{"compound": "bare, unpassivated (0001) surface of the α polymorph of Al2O3", "system": "surface Al atom (bonded to 3 O, and to I of the adsorbate; 0.8 Å above the adsorbate-free surface's top heavy atom; one of 3 alike) beside reacted SiI4 (split into I3Si (on Al and O) and I (on Al)), coverage 0.73 per nm²", "method": "HSE06 ΔSCF on r²SCAN+rVV10 geometries", "remark": "its lab check passed, but had no case like this; its calibration, in a metal, may not carry over; other products may be lower", "Al 2p3/2 core-electron binding energy (CEBE) from the adsorbate-free substrate's vacuum level on a scale anchored to one measured line [eV]": 78.78}